zinc-blende AlAs (F-43m), Te on As's site next to a vacancy of Al, in its lowest form at each charge by DD-r2SCAN (remark: not checked against measurements) -> lowest principal value of the elastic dipole tensor for q = -2, EF = E_VBM (positive = expansive) -1.8 eV, intermediate principal component of the defect elastic dipole in charge state -2, Fermi energy at the valence-band maximum, positive for a defect that expands the host 0.3 eV, P1 in the -2 charge state for EF = Ev (elastic dipole principal values ordered P1 ≥ P2 ≥ P3, positive for dilatation of the crystal) 0.3 eV
amorphous In-Ga oxide (In:Ga = 1:5), Ga atom (bonded to 5 O; 2.95 Å from the defect) at interstitial H (charge -1; as a hydroxyl; nearest metals Ga at 2.5 Å, In at 2.7 Å, Ga at 2.7 Å, Ga at 2.9 Å and Ga at 2.9 Å) by r2SCAN (remark: not checked against measurements; a learned potential made the glass; metals trap two of the electrons, and in HSE06 such forms are almost never as stable as charge +1; without the cell's charged background, about 0.2 eV higher per unit of positive charge; with the core hole its sign may differ) -> ΔEB(Ga 1s, initial state) with respect to the pristine-film Ga average 0.12 eV, Ga 1s BE shift (initial state only, same atom, defective minus pristine) 0.16 eV
Ge-Te bond oxidation in an aqueous medium with Br₂ as the oxidizing agent (GeTe represented by a GeH₂(OH)-TeGeH₃ cluster), 3 additional explicit water molecules, 1 M etchant, stepwise oxidation by ωB97M-V/C-PCM//B3LYP-D4 (remark: this method missed its lab check) -> Gibbs energy ΔG of the post-reactive complex relative to the reactants at infinite separation (25 °C) -139.1 kJ mol⁻¹
amorphous In-Ga oxide (In:Ga = 2:1), Ga atom (bonded to 5 O; 2.98 Å from the defect) at interstitial H (charge -1; as H on metal; nearest metals Ga at 1.6 Å, In at 2.1 Å, Ga at 3.0 Å, Ga at 3.1 Å and Ga at 3.4 Å) by r2SCAN (remark: such values missed their lab check; a learned potential made the glass; usually not the lowest form at this charge) -> NQCC C_Q for Ga-71 11.2 MHz, η (EFG) 0.61
TaCl₅ on the CH₃-modified TaSi₂(101̄2) slab (silicon termination, initial CH₃ surface density 6.5 per nm²), surface cell area 1.53 nm² by rev-vdW-DF2 (remark: this method missed its lab check on clean surfaces; the surface itself rearranges) -> E_ads (negative if bound) -0.61 eV
monoclinic hafnium oxide (P2₁/c), complex of substitutional Sn on the Hf site and substitutional Zr on the Hf site, charge state -1, total spin 1/2, approximate point group C1 by DD-PBE0 on HSE06 geometries (remark: this charge is never the stable one) -> total spin population on the Hf atoms 0.07 electrons, total spin population on the O atoms 0.50 electrons, total spin population on the Sn atoms 0.40 electrons, total spin population on the Zr atoms 0.02 electrons
Si-N bond breaking by H₂F₃⁻(aq) in SiCN modeled as a Si(CH₂SiH₃)(OH)₂-NHSiH₃ cluster, 3 extra explicit H2O, [etchant] = 1 M, associative pathway by r2SCAN-D4/SMD//B3LYP-D4 (remark: this method missed its lab check; in ωB97M-V/SMD it lies below a neighboring minimum, so is no barrier from that side) -> Gibbs energy of the Si–N cleavage transition state (TS2) at 25 °C measured from the reactants at infinite separation -5.4 kJ mol⁻¹
(Li, P)-codoped AlN in the rocksalt structure (4.17% and 4.17% of cation sites, respectively), zero stress, one Al₄₄Li₂P₂N₄₈ special quasirandom structure (SQS) by r2SCAN+rVV10 (remark: this method missed its lab check) -> energy above the wurtzite phase 325.9 meV per formula unit